DFT results

orthorhombic SiGe (No. 36), neutral lithium at an interstitial site, in-plane strain: +2.4% biaxial, plane: (10-10), cell size: 32 atoms, μ_Ge at the Ge-rich limit by DFT (PBE) (remark: doubtful: it includes the strain energy of another functional's geometry) => formation enthalpy 0.37 eV
hexagonal YSc (No. 187), (11-20) surface plane, 6.9 Å thick film by DFT (PBEsol) => specific surface energy 1.15 J/m²
Mg3CdZn2O6 (P3m1), F substituting for O (site 4 of 6), 1 in 18 by SevenNet-l3i5 (machine-learned potential) => substitutional energy -0.39 eV
tetragonal tungsten digermanide (WGe<sub>2</sub>) (No. 139), (001) surface plane, 12.3 Å thick film by PET-MAD-S 1.6 (machine-learned potential) => specific surface energy 1.33 J/m²